Calculated properties

Zr at the Σ9 (221)[1-10] symmetric tilt grain boundary in fcc Cu (substituting on the most open Cu site, one solute atom per 0.77 nm²) was studied in r²SCAN (remark: this method missed its lab check), where its E_seg relative to a substitutional site in bulk Cu (negative if bound) equals -0.75 eV.